With HSE06 on r2SCAN geometries, we obtain for 4H-SiC (P63mc) with a substitutional O concentration of 1.3×10²¹/cm³ (2.78% of Si lattice sites) (dopants neutral and periodically repeated, site with 4 C nearest neighbours (hexagonal), cell held at the undoped r2SCAN lattice, Wyckoff site symmetry m, SOC off) (remark: not checked against measurements; another form is close in energy, and other methods may prefer it) a calculated mean energy of the second-lowest minority-spin impurity band in the gap above the valence band edge of 3.06 eV, a calculated E_bottom of the second-lowest minority-spin in-gap impurity band measured from the VBM of 2.78 eV, a calculated upper edge of the second-lowest minority-spin in-gap impurity band relative to the VBM of 3.40 eV, an occupancy of the second-lowest minority-spin band of impurity states in the forbidden gap of 0.0 %, an O share of the second-lowest minority-spin impurity band in the gap of 8 % and a projection of the second-lowest minority-spin in-gap impurity band onto the atoms adjacent to O of 38 %. Calculations on InAlP2 (P-4m2) with O on 3.12% of the P sites (6.8×10²⁰ cm⁻³) (ordered alloy, periodic array of neutral dopants, at the undoped r2SCAN lattice, no spin-orbit coupling) with TASK on r2SCAN geometries (remark: not checked against measurements) yield a calculated mean energy of the second-lowest minority-spin impurity band in the gap above the valence band edge of 2.68 eV, a calculated E_bottom of the second-lowest minority-spin in-gap impurity band measured from the VBM of 2.36 eV, a calculated upper edge of the second-lowest minority-spin in-gap impurity band relative to the VBM of 2.85 eV, an occupancy of the second-lowest minority-spin band of impurity states in the forbidden gap of 0.0 %, an O share of the second-lowest minority-spin impurity band in the gap of 2 % and a projection of the second-lowest minority-spin in-gap impurity band onto the atoms adjacent to O of 39 %. With TASK on r2SCAN geometries, we obtain for cubic BN (F-43m) with Si on 3.12% of the N sites (2.7×10²¹ cm⁻³) (periodic array of neutral dopants, at the undoped r2SCAN lattice, site symmetry 3m, no spin-orbit coupling) (remark: not checked against measurements; another form is close in energy, and other methods may prefer it) a calculated mean energy of the second-lowest minority-spin impurity band in the gap above the valence band edge of 3.03 eV, a calculated E_bottom of the second-lowest minority-spin in-gap impurity band measured from the VBM of 2.74 eV, a calculated upper edge of the second-lowest minority-spin in-gap impurity band relative to the VBM of 3.31 eV, an occupancy of the second-lowest minority-spin band of impurity states in the forbidden gap of 0.0 %, a Si share of the second-lowest minority-spin impurity band in the gap of 27 % and a projection of the second-lowest minority-spin in-gap impurity band onto the atoms adjacent to Si of 32 %. Calculations on the Fd-3m silicon host with magnesium impurities at 3.12% occupancy of the Si site (1.5×10²¹ cm⁻³) (neutral dopants arranged periodically, fixed undoped r2SCAN cell, without spin-orbit interaction) with HSE06 on r2SCAN geometries (remark: not checked against measurements; its carriers are neither clearly free nor bound; the valence band edge is ill-defined) yield a calculated mean energy of the second-lowest minority-spin impurity band in the gap above the valence band edge of 0.47 eV, a calculated E_bottom of the second-lowest minority-spin in-gap impurity band measured from the VBM of 0.27 eV, a calculated upper edge of the second-lowest minority-spin in-gap impurity band relative to the VBM of 0.90 eV, an occupancy of the second-lowest minority-spin band of impurity states in the forbidden gap of 13 %, a Mg share of the second-lowest minority-spin impurity band in the gap of 7 % and a projection of the second-lowest minority-spin in-gap impurity band onto the atoms adjacent to Mg of 42 %. Calculations on cubic BN (F-43m) with Ge on 1.56% of the N sites (1.3×10²¹ cm⁻³) (periodic array of neutral dopants, at the undoped r2SCAN lattice, site symmetry 3m, no spin-orbit coupling) with r2SCAN meta-GGA (remark: not checked against measurements; another form is close in energy, and other methods may prefer it) yield a calculated mean energy of the second-lowest minority-spin impurity band in the gap above the valence band edge of 2.78 eV, a calculated E_bottom of the second-lowest minority-spin in-gap impurity band measured from the VBM of 2.53 eV, a calculated upper edge of the second-lowest minority-spin in-gap impurity band relative to the VBM of 3.01 eV, an occupancy of the second-lowest minority-spin band of impurity states in the forbidden gap of 0.0 %, a Ge share of the second-lowest minority-spin impurity band in the gap of 36 % and a projection of the second-lowest minority-spin in-gap impurity band onto the atoms adjacent to Ge of 28 %.